Simulation summary

According to rev-vdW-DF2, the cyclo[CCHCHCHCH] surface species on ruthenium (10-15) (remark: this method missed its lab check) has a formation energy with CH$_{4}$(g) and H$_{2}$(g) as reference states of 3.63 eV.
According to HISS, F_O in amorphous In-Ga-Zn-O (In:Ga:Zn = 5:1:6) (averaged across sites, E$_{F}$ at the CBM, relative to half the F$_{2}$ and half the O$_{2}$ energies) (remark: a learned potential made the glass; not checked against measurements; some sites trap no further electrons) has an energy of formation for charge state +1 of -0.96 eV.
According to HSE06 (relaxed in HSE06), O interstitial in amorphous In-Ga-Zn-O (In:Ga:Zn = 4:1:1) (at a site where it rests at charge 0 as a peroxide ion, with O bonded to In at 2.22 Å, In at 2.30 Å, In at 2.30 Å, and O bonded to In at 2.16 Å, In at 2.17 Å, Fermi level at the conduction band minimum, against ½O2) (remark: a learned potential made the glass; not checked against measurements, and a related check on crystals missed; one site in one model; includes a lasting rearrangement of the glass) has an energy of formation for charge state 0 of 0.59 eV, an energy of formation for charge state -1 of 0.49 eV and an energy of formation for charge state -2 of -0.60 eV.
At the r2SCAN meta-GGA level, hydrogen interstitial close to the amorphous Al$_{2}$O$_{3}$/amorphous InGaZn$_{4}$O$_{7}$ interface (distance to interface 1 = 2.2 Å, in a-InGaZn$_{4}$O$_{7}$, CN(O) = 1 at q = +1, CN(Ga) = 2 at q = -1, E$_{F}$ - E$_{VBM}$(a-InGaZn$_{4}$O$_{7}$) = 0, μ referenced to H$_{2}$ molecules) (remark: one site in one model; not checked against measurements) shows a formation energy for a defect charge of +1 of -1.92 eV, a formation energy for a defect charge of 0 of 2.37 eV and a formation energy for a defect charge of -1 of 3.28 eV.
According to RPBE//rev-vdW-DF2, SiCl$_{3}$(ads) on Si-terminated t-MoSi$_{2}$(112) (N precoverage = 7.3 nm⁻²) (supercell area of 1.24 nm²) (remark: the same calculation in rev-vdW-DF2 missed its lab check on clean surfaces; the surface itself rearranges; the layer rearranges into a lower form than its reference; may include a further rebuilding of the surface) has a ΔE$_{form}$ with HCl, SiH$_{4}$ and H$_{2}$ gases as the energy reference of -1.98 eV.
According to r2SCAN+rVV10//rev-vdW-DF2, SiH$_{2}$I/C49-TiSi$_{2}$(021) (Si-terminated, a < c < b) (remark: the same calculation in rev-vdW-DF2 missed its lab check) has a ΔE$_{form}$ with SiH$_{4}$, HI and H$_{2}$ gases as the energy reference of -1.86 eV.
At the RPBE//rev-vdW-DF2 level, CHC(O)O adsorbed on Ir(111) (remark: the same calculation in rev-vdW-DF2 missed its lab check) shows a ΔE$_{form}$ with CH$_{4}$, H$_{2}$O and H$_{2}$ gases as the energy reference of 3.99 eV.
According to DD-PBE0, one added water molecule (whole or as two hydroxyls) in amorphous InGaZnO4 of low density (4.75 g/cm³) (at a site beside a void where it rests at charge 0 as two hydroxyls, with O bonded to Zn at 2.08 Å, Zn at 2.13 Å, Zn at 2.16 Å, and O bonded to Zn at 1.99 Å, In at 2.12 Å, Fermi level at the conduction band minimum, against water vapour) (remark: a learned potential made the glass; not checked against measurements, and a related check on crystals missed; without dispersion; one site in one model) has an energy of formation for charge state 0 of -2.43 eV.
According to RPBE//rev-vdW-DF2, Ta(CH$_{3}$)$_{2}$(NH$_{2}$)Cl$_{2}$_ad on N-term. ε-TaN(10-11) (remark: the same calculation in rev-vdW-DF2 missed its lab check; some starts fell apart, so it may be short-lived) has a ΔE$_{form}$, energy zero set by solid Ta and CH$_{4}$, HCl, NH$_{3}$ and H$_{2}$ gases of -2.31 eV.
According to HISS, nitrogen vacancy near the interface of silicon (001) with Si$_{4}$O$_{5}$N$_{2}$ (3.4 Å into the amorphous Si$_{4}$O$_{5}$N$_{2}$ from interface 1, site bonded to 3 Si, E$_{F}$ at the VBM of Si, vs. N$_{2}$ molecules) (remark: one site in one model; the defect moves or rebonds away from this site; includes a wider rearrangement of the stack; not checked against measurements) has a formation energy for a defect charge of +1 of 2.62 eV.
At the HSE06 (relaxed in HSE06) level, interstitial Cl in amorphous In-Ga oxide (In:Ga = 1:2) (at a site where it rests at charge -1 as a chloride ion, with Cl bonded to Ga at 2.27 Å, Ga at 2.61 Å, Fermi level at the conduction band minimum, against ½Cl2) (remark: a learned potential made the glass; not checked against measurements; one site in one model) shows an energy of formation for charge state -1 of -0.53 eV.
According to optB88-vdW//rev-vdW-DF2, CH$_{2}$CHC adsorbed at the (011) face of PtSi with Si termination (axis convention b < a < c) (remark: the same calculation in rev-vdW-DF2 missed its lab check) has a formation energy with CH$_{4}$(g) and H$_{2}$(g) as reference states of 3.72 eV.
At the HSE06 (relaxed in HSE06) level, one added water molecule (whole or as two hydroxyls) in amorphous Ga-Zn oxide (Ga:Zn = 1:5) (mean over sites beside voids, Fermi level at the conduction band minimum, against water vapour) (remark: a learned potential made the glass; not checked against measurements, and a related check on crystals missed; without dispersion) shows a formation energy (charge 0, as two hydroxyls) of -1.29 eV and a formation energy (charge 0, as a whole molecule) of -0.56 eV.
According to HISS, Cl on O's site in amorphous In-Ga oxide (In:Ga = 2:1) (at an O site originally bonded to In at 2.08 Å, In at 2.14 Å, In at 2.15 Å, In at 2.40 Å, Fermi level at the conduction band minimum, against ½Cl2 and ½O2) (remark: a learned potential made the glass; not checked against measurements; one site in one model; includes a lasting rearrangement of the glass) has an energy of formation for charge state -1 of 3.63 eV.
At the RPBE//rev-vdW-DF2 level, atomic H adsorbed on Mo(110) precovered with 9.1 C per nm² (1.75 nm² cell) (remark: the same calculation in rev-vdW-DF2 missed its lab check on clean surfaces; the surface itself rearranges; the layer rearranges into a lower form than its reference; may include a further rebuilding of the surface) shows a formation energy relative to H$_{2}$(g) of -1.18 eV.
At the RPBE//rev-vdW-DF2 level, CH$_{3}$CHCH surface species on an WSi$_{2}$(112) slab (tetragonal, Si-terminated) (remark: the same calculation in rev-vdW-DF2 missed its lab check) shows a formation energy with CH$_{4}$(g) and H$_{2}$(g) as reference states of 2.70 eV.
At the HSE06 (relaxed in HSE06) level, amorphous indium gallium oxide (1:1 In:Ga) with one O replaced by F (O site with Ga–O = 1.84 Å and In–O = 2.02, 2.21 Å before defect formation, E$_{F}$ = E$_{CBM}$, chemical potentials from ½F$_{2}$ and ½O$_{2}$) (remark: a learned potential made the glass; not checked against measurements; one site in one model) shows an energy of formation for charge state +1 of -0.87 eV and an energy of formation for charge state -1 of 0.26 eV.
At the RPBE//rev-vdW-DF2 level, adsorbed SiH$_{2}$SiH$_{2}$ on Ni/Si-terminated NiSi(111) (remark: the same calculation in rev-vdW-DF2 missed its lab check) shows a formation energy with SiH$_{4}$(g) and H$_{2}$(g) as reference states of -0.63 eV.
According to RPBE//rev-vdW-DF2, N_ad on Ni(111) (remark: the same calculation in rev-vdW-DF2 missed its lab check) has a formation energy with NH$_{3}$(g) and H$_{2}$(g) as reference states of 1.01 eV.
According to RPBE//rev-vdW-DF2, CH3CNC adsorbate on Ni-terminated δ-Ni2Si(100) (lattice axes b < a < c) (remark: the same calculation in rev-vdW-DF2 missed its lab check) has a ΔE$_{form}$ with CH$_{4}$, NH$_{3}$ and H$_{2}$ gases as the energy reference of 5.61 eV.
At the r2SCAN+rVV10//rev-vdW-DF2 level, Al(dmap)(CH3) adsorbed on Al-terminated θ-CuAl2(001) precovered with 10.9 O per nm² (1.83 nm² cell, dmap: 1-dimethylamino-2-propoxide) (remark: the same calculation in rev-vdW-DF2 missed its lab check on clean surfaces; the surface itself rearranges; the layer rearranges into a lower form than its reference) shows a ΔE$_{form}$, energy zero set by solid Al and CH$_{4}$, H$_{2}$O, NH$_{3}$ and H$_{2}$ gases of 1.38 eV.
According to optB88-vdW//rev-vdW-DF2, Ru(chd) adsorbed on Al-terminated RuAl(100) precovered with 9.3 Al per nm² (1.07 nm² cell, chd: 1,3-cyclohexadiene) (remark: the same calculation in rev-vdW-DF2 missed its lab check on clean surfaces) has a formation energy relative to Ru(s), CH$_{4}$(g) and H$_{2}$(g) of 4.01 eV and an adsorption energy difference from the bare surface (positive if weaker) of -1.31 eV.
According to RPBE//rev-vdW-DF2, SiHCH$_{3}$_ads on cobalt (0001) (remark: the same calculation in rev-vdW-DF2 missed its lab check) has a ΔE$_{form}$ with CH$_{4}$, SiH$_{4}$ and H$_{2}$ gases as the energy reference of -0.48 eV.
According to RPBE//rev-vdW-DF2, NH$_{2}$NH adsorbed on Rh(211) with a precoverage of 9.4 NH nm⁻² (supercell area of 1.07 nm²) (remark: the same calculation in rev-vdW-DF2 missed its lab check on clean surfaces) has a formation energy with NH$_{3}$(g) and H$_{2}$(g) as reference states of 2.27 eV and an adsorption energy difference from the bare surface (positive if weaker) of 0.97 eV.